| Crystal | Symmetry | System | Functional | Result |
|---|---|---|---|---|
| GaIn$_5$P$_3$As$_3$ | P3m1 | - | PET-OMat-S (machine-learned potential) | isotropic shear modulus μ (Hill approximation) 29.15 GPa; Young's modulus (Voigt–Reuss–Hill average) 73.98 GPa; elastic constant C$_{11}$ 94.13 GPa; elastic constant C$_{12}$ 38.13 GPa; elastic constant C$_{13}$ 25.73 GPa; elastic constant C$_{33}$ 112.7 GPa |
| SrHfSb$_2$Te$_2$ | P4mm | - | PET-OMAD-S (machine-learned potential) | isotropic shear modulus μ (Hill approximation) 24.66 GPa; Young's modulus (Voigt–Reuss–Hill average) 63.44 GPa; elastic constant C$_{11}$ 90.03 GPa; elastic constant C$_{12}$ 67.86 GPa; elastic constant C$_{13}$ 26.87 GPa; elastic constant C$_{33}$ 56.29 GPa |
| ordered GaP$_{0.75}$As$_{0.25}$ | I$\bar{4}$2m | - | GFN1-xTB (tight binding) | isotropic shear modulus μ (Hill approximation) 35.88 GPa; Young's modulus (Voigt–Reuss–Hill average) 91.12 GPa; elastic constant C$_{11}$ 99.70 GPa; elastic constant C$_{12}$ 49.17 GPa; elastic constant C$_{13}$ 49.21 GPa; elastic constant C$_{33}$ 99.59 GPa |
| BaCd$_2$P$_2$ (barium cadmium phosphide) | P$\bar{3}$m1 | using the BaCd$_2$As$_2$ cell parameters | PBE | isotropic shear modulus μ (Hill approximation) 26.37 GPa; Young's modulus (Voigt–Reuss–Hill average) 63.01 GPa; elastic constant C$_{11}$ 71.58 GPa; elastic constant C$_{12}$ 12.99 GPa; elastic constant C$_{13}$ 17.51 GPa |